DFT results

| formula | symmetry | system | functional | remark | substitution energy [eV] |
|---|---|---|---|---|---|
| CsLaTe2 | R-3m | phosphorus substitutional on tellurium, site fraction 1/14 | PET-OMat-S (machine-learned potential) | - | 2.0 |
| δ-WN | - | bismuth substitutional on tungsten, site fraction 1/18 | optB88-vdW | doubtful: it includes the strain energy of another functional's geometry | 3.5 |
| Hg2SeTe | P-4m2 | antimony substitutional on selenium, site fraction 1/8 | PET-MAD-S 1.6 (machine-learned potential) | - | 1.0 |
| ScFeGe | P4/nmm | cobalt substitutional on iron, site fraction 1/8 | PET-OMat-S (machine-learned potential) | - | -0.3 |
| HfPtSi | Pnma | silver substitutional on hafnium, site fraction 1/8 | PBEsol | - | 3.2 |
| In6TeS3Se2 | P3m1 | arsenic substitutional on sulfur (site 2 of 3), site fraction 1/9 | rVV10 | - | 1.5 |
| Fe6SnSi | P4/mmm | aluminum substitutional on iron (8-fold site), site fraction 1/24 | PBEsol | - | -0.2 |
| Ti4CuGaN2 | P-6m2 | cobalt substitutional on copper, site fraction 1/4 | SevenNet-0 (machine-learned potential) | - | 0.2 |
| ScCu9Ga2 | C2/m | Zn substituting for Ga, 1 in 6 | PBEsol | - | 0.2 |
| PbSnSe2 | P-1 | As substituting for Se (next to 2 Pb and 4 Sn), 1 in 12 | WC | doubtful: it includes the strain energy of another functional's geometry | 1.1 |
| Ca3Pt8In | Cm | Na substituting for Ca (next to 4 Ca and 12 Pt), 1 in 9 | optB88-vdW | doubtful: it includes the strain energy of another functional's geometry | 1.6 |
| TaNb2MoC2 | P3m1 | boron substitutional on carbon (next to 6 Nb), site fraction 1/8 | r²SCAN+SOC | doubtful: it includes the strain energy of another functional's geometry | 0.6 |